Computed values

Ba4Ga2Te2S5 (space group P4/mbm), at 300 K / r2SCAN+rVV10 / frequency below which heat is carried in 100 nm grains (50%) 44 cm-1 / frequency below which heat is carried in 100 nm grains (90%) 93 cm-1
tetragonal Ag6SiO8Se (space group I41/amd) / r2SCAN meta-GGA / mean on site force constant (Ag) 86 N/m / mean on site force constant (Si) 616 N/m / mean on site force constant (Se) 887 N/m / mean on site force constant (O) 244 N/m
monoclinic SnSbBS4 (space group P21) / r2SCAN+rVV10 / energy above hull 0.0 meV/atom / cohesive energy 4.01 eV/atom / density 3.85 g/cm³ / formation energy with spin-orbit coupling -0.453 eV/atom
cubic Pd20Y3P6 (space group Fm-3m) / r2SCAN meta-GGA / resistivity rise at 300 K 0.36 % per K / resistivity at 77 K 13 μΩ cm / resistivity of 8nm wire along best of three axes at 300 K 93 μΩ cm / current weighted mean free path at 300 K 3.3 nm / Drude lifetime at 300 K 8.5 fs / electronic thermal conductivity by Wiedemann Franz at 300 K 11 W/(m K)
tetragonal InRh2La2 (space group P4/mbm) / r2SCAN meta-GGA / plasma energy 2.8 eV / root mean square Fermi speed 0.35 ×10⁶ m/s / states of both spins at Fermi level 0.58 per eV per atom / electron phonon coupling lambda 0.96 / transport electron phonon coupling 0.99 / phonon energy below which half of the transport coupling lies 7.5 meV
tetragonal BiSr2Ba2SbO (space group I4mm), temperature: 300 K / r2SCAN+rVV10 / median free path (heat carriers) 22 nm / median speed (heat carriers) 1.9 km/s / median lifetime (heat carriers) 11 ps
Zn2TeSe (space group Cm), holes / HSE06+SOC / Seebeck coefficient at 300 K (doping 1e+18 per cm³) 398 μV/K / Seebeck coefficient at 300 K (doping 1e+19 per cm³) 215 μV/K / Seebeck coefficient at 300 K (doping 1e+20 per cm³) 95 μV/K / Seebeck coefficient at 300 K (doping 1e+21 per cm³) 38 μV/K
Sr2InF7 (space group P21/c), electrons / HSE06+SOC / Seebeck coefficient at 600 K (doping 1e+18 per cm³) -512 μV/K / Seebeck coefficient at 600 K (doping 1e+19 per cm³) -316 μV/K / Seebeck coefficient at 600 K (doping 1e+20 per cm³) -140 μV/K
tetragonal HfZnN2 (space group I-42d) / r2SCAN meta-GGA / largest longitudinal e 0.06 C/m² / largest longitudinal d 0.4 pC/N / largest shear d 1.5 pC/N / size of hydrostatic d 0.0 pC/N / largest longitudinal g 3.8 mV m/N / largest thickness coupling k2 0.0 %
Ho2O2(SO4) (space group C2/c), at 300 K / r2SCAN meta-GGA / lattice thermal conductivity within one 100 nm grain (a) 2.0 W/(m K) / lattice thermal conductivity within one 100 nm grain (b) 4.2 W/(m K) / lattice thermal conductivity within one 100 nm grain (c) 3.8 W/(m K)
monoclinic Y4Te3S4 (space group C2/m), CB electrons / HSE06+SOC / Seebeck coefficient at 600 K (doping 1e+18 per cm³) -663 μV/K / Seebeck coefficient at 600 K (doping 1e+19 per cm³) -466 μV/K / Seebeck coefficient at 600 K (doping 1e+20 per cm³) -276 μV/K / Seebeck coefficient at 600 K (doping 1e+21 per cm³) -94 μV/K
GaF2 (space group C2/c), holes / r2SCAN+SOC / Seebeck coefficient at 300 K (doping 1e+18 per cm³) 611 μV/K / Seebeck coefficient at 300 K (doping 1e+19 per cm³) 414 μV/K / Seebeck coefficient at 300 K (doping 1e+20 per cm³) 223 μV/K / Seebeck coefficient at 300 K (doping 1e+21 per cm³) 64 μV/K
monoclinic V4Sc2O9 (space group P2/c) / r2SCAN+U (remark: without LO-TO splitting) / top optical phonon 690 cm-1
rhombohedral Zn2BiSbO6 (space group R3) / r2SCAN meta-GGA (remark: signs depend on the cell's orientation) / ions' part of the Pockels coefficient (r33) -22.3 pm/V / ions' part of the Pockels coefficient (r51) -1.34 pm/V / ions' part of the Pockels coefficient (r11) -0.35 pm/V / ions' part of the Pockels coefficient (r22) -0.24 pm/V / ions' part of the Pockels coefficient (r41) -0.09 pm/V / ions' part of the Pockels coefficient (r13) 0.25 pm/V
cubic Co7Sc4Ge6 (space group Im-3m) / r2SCAN meta-GGA / energy of formation -0.54 eV/atom
Sc2(CN2)3 (space group R-3c) / r2SCAN meta-GGA / highest mode slope 9.4 cm-1/GPa / highest mode Gruneisen parameter 0.30 / least Gruneisen parameter of modes from 50 cm-1 -4.9 / bulk modulus 72 GPa
orthorhombic Al2GeO4 (space group Ama2), CB electrons / r2SCAN+SOC / Seebeck coefficient at 300 K (doping 1e+18 per cm³) -517 μV/K / Seebeck coefficient at 300 K (doping 1e+19 per cm³) -324 μV/K / Seebeck coefficient at 300 K (doping 1e+20 per cm³) -167 μV/K / Seebeck coefficient at 300 K (doping 1e+21 per cm³) -72 μV/K
triclinic TeO2 (space group P-1), CB electrons / HSE06+SOC / Seebeck coefficient at 600 K (doping 1e+18 per cm³) -708 μV/K / Seebeck coefficient at 600 K (doping 1e+19 per cm³) -510 μV/K / Seebeck coefficient at 600 K (doping 1e+20 per cm³) -314 μV/K / Seebeck coefficient at 600 K (doping 1e+21 per cm³) -129 μV/K
tetragonal AlRbF4 (space group P4/mmm), positive charge carriers (holes) / r2SCAN+SOC (remark: The holes are so heavy that they may hop rather than move in bands, which the calculation assumes) / Seebeck coefficient at 900 K (doping 1e+18 per cm³) 906 μV/K / Seebeck coefficient at 900 K (doping 1e+19 per cm³) 708 μV/K / Seebeck coefficient at 900 K (doping 1e+20 per cm³) 509 μV/K / Seebeck coefficient at 900 K (doping 1e+21 per cm³) 311 μV/K
orthorhombic SnCa (space group Cmcm) / r2SCAN meta-GGA (remark: without LO-TO splitting) / top optical phonon 181 cm-1
monoclinic AlCuTe2 (space group Pm) / r2SCAN+rVV10 / vibrational free energy (50 K) 25 meV/atom / vibrational free energy (100 K) 17 meV/atom / vibrational free energy (200 K) -10 meV/atom / vibrational free energy (298 K) -49 meV/atom / vibrational free energy (600 K) -209 meV/atom / vibrational free energy (1000 K) -482 meV/atom
orthorhombic Fe2Cs3S4 (space group Pnma) / r2SCAN+rVV10 / mean phonon frequency (Cs) 61 cm-1 / mean phonon frequency (Fe) 198 cm-1 / mean phonon frequency (S) 213 cm-1
tetragonal BeGeSb2 (space group I-42d), CB electrons / r2SCAN+SOC (remark: The undoped crystal's own electrons and holes change the coefficient by 10 μV/K or more up to 10¹⁹ per cm³ at 300 K, up to 10¹⁹ at 600 K and up to 10²⁰ at 900 K, and the second set's often at heavier doping and lower temperature too. Those values, of which some even have their sign reversed, hang on the gap, and on giving electrons and holes the same relaxation time. r2SCAN usually makes a gap too narrow. HSE06 gives these bands a gap of 0.36 eV) / highest power factor over relaxation time (300 K) 7.3 ×10¹⁰ W/(m K² s) / highest power factor over relaxation time (600 K) 28 ×10¹⁰ W/(m K² s) / highest power factor over relaxation time (900 K) 59 ×10¹⁰ W/(m K² s)
orthorhombic BiAg2O3 (space group Pnn2) / r2SCAN meta-GGA / polar well depth upper bound 12.7 meV/atom / non-polar reference's energy above the crystal 12.7 meV/atom
orthorhombic Co2Si (space group Pnma), temperature: 300 K / r2SCAN meta-GGA (remark: metallic, and in good metals electrons carry most of the heat; the lattice part leaves out scattering by electrons, so may be too high) / lattice thermal conductivity (a) 6.9 W/(m K) / lattice thermal conductivity (b) 11 W/(m K) / lattice thermal conductivity (c) 9.4 W/(m K)
rhombohedral LaAl3B4O12 (space group R32) / r2SCAN meta-GGA / computed band gap 5.41 eV
orthorhombic HfZnBa2S5 (space group Cmc21) / r2SCAN+rVV10 and r2SCAN / elastic constant (C11) 117 GPa / elastic constant (C12) 30.1 GPa / elastic constant (C13) 36.6 GPa / elastic constant (C22) 67.1 GPa / elastic constant (C23) 39.9 GPa / elastic constant (C33) 78.0 GPa
hexagonal Co3Ti2Si (space group P63/mmc) / r2SCAN meta-GGA / highest mode slope 4.9 cm-1/GPa / highest mode Gruneisen parameter 2.19 / bulk modulus 214 GPa
cubic NiCs2F6 (space group Fm-3m) / r2SCAN+U / vibrational free energy (50 K) 48 meV/atom / vibrational free energy (100 K) 43 meV/atom / vibrational free energy (200 K) 25 meV/atom / vibrational free energy (298 K) -2 meV/atom / vibrational free energy (600 K) -125 meV/atom / vibrational free energy (1000 K) -345 meV/atom
orthorhombic Sc2CaS4 (space group Pnma), temperature: 300 K / r2SCAN meta-GGA / lattice thermal conductivity 3.4 W/(m K) / isotopically pure lattice thermal conductivity 3.5 W/(m K) / lattice thermal conductivity in 100 nm grains 2.7 W/(m K) / lattice thermal diffusivity 1.9 mm²/s / isochoric heat capacity 1.81 MJ/(m³ K) / heat capacity weighted anharmonic linewidth percent of frequency 1.7
Rb2Sr2(CO3)3 (space group I213) / r2SCAN meta-GGA (remark: signs depend on the cell's orientation) / second-harmonic coefficient (d14) -0.20 pm/V
monoclinic ordered ZrSe0.5S1.5 (space group C2/m) / r2SCAN+rVV10 / nearest neighbours (Zr–S) 2.55 Å / nearest neighbours (Zr–Se) 2.69 Å